Calculated properties

compound  system  functional  remark  result
methylated a-SiO2 representing SiOCH, with surface densities of 2.8 nm⁻² for Si-CH3 and 1.4 nm⁻² for OH  reaction O-H* + SiMe2(C2H4CF3)(NMe2) → O-SiMe2(C2H4CF3)* + HNMe2 (SiMe2(C2H4CF3)(NMe2) = (dimethylamino)dimethyl(3,3,3-trifluoropropyl)silane), cell footprint 1.45 nm², gas pressure set to 10 Pa  transition-state theory on optB88-vdW//r2SCAN+rVV10  r2SCAN+rVV10 missed its lab check on sticking probabilities; one patch of a glass that a learned potential made; the slab may have a lower form  log10 of net reaction events per site per second at 150 °C, disregarding competing reactions 3.5; log10 of net reaction events per site per second at 250 °C, disregarding competing reactions 2.2; log10 of net reaction events per site per second at 350 °C, disregarding competing reactions 1.3; log10 of net reaction events per site per second at 450 °C, disregarding competing reactions 0.6
amorphous Si3N4 film surface with NH2 and NH site densities of 4.3 and 4.3 nm⁻², respectively  reaction N-H* + MoOF4 → N-MoOF3* + HF at a full inhibitor layer of acetylacetone (enol) (bound by Hacac + NH2* → C5H7O2* + NH3; 3.4 per nm²), cell footprint 1.16 nm², gas pressure set to 10 Pa  transition-state theory on optB88-vdW//r2SCAN+rVV10  not checked against measurements; from a constrained structure, not a true saddle; its edge-sharing tetrahedra may be unusually reactive; one patch of a glass that a learned potential made; the slab has a lower form; with estimated vibrations  log10 of net reaction events per site per second at 250 °C, disregarding competing reactions -5.4; log10 of net reaction events per site per second at 400 °C, disregarding competing reactions -3.8; log10 of net reaction events per site per second at 550 °C, disregarding competing reactions -2.8